Computed values

compound; system; theory; atomic-sphere-projected spin magnetic moment of the fluorine at 7.81 fs into the trajectory [μ_B]; atomic-sphere-projected spin magnetic moment of the fluorine at 17.49 fs into the trajectory [μ_B]; atomic-sphere-projected spin magnetic moment of the fluorine at 30.19 fs into the trajectory [μ_B]; atomic-sphere-projected spin magnetic moment of the fluorine at 43.3 fs into the trajectory [μ_B]; atomic-sphere-projected spin magnetic moment of the fluorine at 61.89 fs into the trajectory [μ_B]
initially bare Ge(100), with buckled dimers (p(2×2)), then modified (added F: 4.7 per nm²); recoil ejection of F from the surface, kick along the outward normal to the F atom, which has 1 F-Ge bond to the surface and is outermost, 1.28 nm² cell at 0 K, one trajectory after a recoil of 5.18 eV; r²SCAN molecular dynamics; 0.00; 0.00; 0.46; 0.55; 0.59